Computed values

At the PBEsol on r2SCAN+rVV10 geometries level, perovskite BaTiO3 with 1 Sc for Ti and 1 Nb for Ti in 8 formula units (lowest arrangement found, stress-free, space group Cm, pseudocubic axes a ≤ b ≤ c) (remark: not checked against measurements) shows a mean Born dynamical charge of niobium in the a direction of 7.92 e, an average Born dynamical charge of Nb along b of 7.92 e, an average Born effective charge of Nb along the c axis of 7.02 e, a mean Born dynamical charge of scandium in the a direction of 5.21 e, an average Born dynamical charge of Sc along b of 5.21 e and an average Born effective charge of Sc along the c axis of 5.07 e.